Computed values

compound	case	theory	remark	vacuum potential energy step change from the unmodified surface, relative to the deep-slab potential [eV]
HF/β-Si<sub>3</sub>N<sub>4</sub>(0001) (adsorbed amount 2.7 nm⁻², surface groups before adsorption: 6.0 F/nm² and 6.0 NH/nm²)	1.50 nm² cell	rev-vdW-DF2//r2SCAN+rVV10	a rebuilt layer, which a real surface needn't reach	-0.03
F-capped α-cristobalite SiO<sub>2</sub> (101) facet (4.9 F per nm² before adsorption) loaded with 2.5 adsorbed HF per nm²	1.63 nm² cell	HSE06//r2SCAN+rVV10	a rebuilt layer, which a real surface needn't reach	0.12
H-capped Si(100)-(2×1) dimer surface, one H per dimer atom, after Br substitution of 3.4 H per square nanometre	1.18 nm² cell	RPBE//r2SCAN+rVV10	r2SCAN+rVV10 missed its lab check on level shifts	0.60
rearranged fluorinated m-ZrO<sub>2</sub>(-111) with surface F, after 4.5 O/nm² are each replaced by 2 F	1.33 nm² cell	rev-vdW-DF2//r2SCAN+rVV10	a rebuilt layer, which a real surface needn't reach	-0.57
initially clean amorphous Al<sub>2</sub>O<sub>3</sub> with 7.2 O atoms per nm² each replaced by 2 F	1.11 nm² cell	r2SCAN+rVV10	a rebuilt layer, which a real surface needn't reach; one patch of a glass that a learned potential made; the slab may be too thin	1.05
initially bare bixbyite In2O3(111), after adsorbing 1.7 HBr per nm²	1.78 nm² cell	rev-vdW-DF2//r2SCAN+rVV10	-	-0.09
HBr-adsorbed a-HfO<sub>2</sub> (0.8 HBr/nm², initially bare surface)	1.20 nm² cell	HSE06//r2SCAN+rVV10	one patch of a glass that a learned potential made	0.14
AlN(10-10), with one F on each top Al and one H on each top N, after adsorbing 6.5 HF per nm²	0.93 nm² cell	rev-vdW-DF2//r2SCAN+rVV10	a rebuilt layer, which a real surface needn't reach	-0.72
rutile TiO<sub>2</sub> with 3.5 substitutions per nm² (2 Br for one O) on its originally clean (110) facet	1.15 nm² cell	RPBE//r2SCAN+rVV10	sensitive to the slab's thickness	0.84